the aqueous cleavage of the Si-O bond of Si(OH)3-OB(OH)3⁻ (a cluster model of borosilicate glass) by HF with HCl, 3 further explicit waters, etchant at 1 mol/L, its parts already together, associative path; PBE0-D3(BJ)/SMD//B3LYP-D4 (remark: this method missed its lab check); ΔG_IM4 relative to the sum of the isolated reactants (adduct, T = 25 °C) -16.7 kJ/mol; G(TS5, Si–O cleavage) − G(separated reactants) at 25 °C -9.4 kJ/mol; ΔG of the product complex vs. separated reactants (25 °C) -52.0 kJ/mol
Ge-O bond-breaking reaction in wet etching of Ge silicate by aqueous H3PO4 (cluster model GeF3-OSi(OH)3), extra explicit waters: 3, etchant: 1 M, mechanism: associative; ωB97M-V/C-PCM//B3LYP-D4 (remark: this method missed its lab check); ΔG_IM4 relative to the sum of the isolated reactants (adduct, T = 25 °C) -36.2 kJ/mol; ΔG(INT5, adduct) at 25 °C relative to separated reactants -37.6 kJ/mol; G(TS6, Ge-O breaking) − G(separated reactants) at 25 °C 5.5 kJ/mol; ΔG of the product complex vs. separated reactants (25 °C) -9.9 kJ/mol
aqueous cleavage of the Ti-N bond of Ti(NH2)3-NHTi(NH2)3 (a cluster model of a nitrogen-rich nitride of Ti) by HO2⁻ (keeping its O-O bond), 3 additional explicit water molecules, 1 M etchant, pathway in which the metal first binds the incoming group; ωB97M-V/C-PCM//B3LYP-D4 (remark: this method missed its lab check; includes the metal's uptake of water; the metal may hold too few waters; forms with a further bridge, which can be much lower, were left out); relative Gibbs energy of intermediate 4 with respect to the separated reactants, with the bond intact and a new group other than water on the metal, at 25 °C -346.0 kJ/mol; ΔG‡ of TS4 (Ti–N bond scission) measured from the separated reactants at 25 °C -311.4 kJ/mol; ΔG of the product complex vs. separated reactants (25 °C) -342.1 kJ/mol
the aqueous cleavage of the Si-N bond of Si(NH2)2(OH)-NHSiH3 (a cluster model of silicon nitride) by HF, 2 further explicit waters, etchant at 1 mol/L, associative path; ωB97M-V/SMD//B3LYP-D4 (remark: this method missed its lab check); ΔG_IM4 relative to the sum of the isolated reactants (adduct, T = 25 °C) -63.4 kJ/mol; ΔG(INT5, adduct) at 25 °C relative to separated reactants -13.8 kJ/mol; G(TS6) − G(separated reactants), H transfer, 25 °C -13.7 kJ/mol; Gibbs free energy change ΔG from the free reactants to the 6th intermediate (adduct) at 25 °C -26.2 kJ/mol; relative Gibbs energy of transition state 7 (separated reactants = 0), Si–N bond cleavage, 25 °C -18.6 kJ/mol; ΔG of the product complex vs. separated reactants (25 °C) -74.9 kJ/mol